{"formula": "melt-quenched amorphous (Al2O3)0.333(MgO)0.667", "xc": "r²SCAN with HSE06's shift", "remark": "a learned potential made the glass", "calculated Tauc gap [eV]": 4.81, "refractive index at 633 nm": 1.670}
{"formula": "amorphous Si34Se37Te29", "xc": "r²SCAN with HSE06's shift", "remark": "a learned potential made the glass", "refractive index at 1550 nm": 2.439}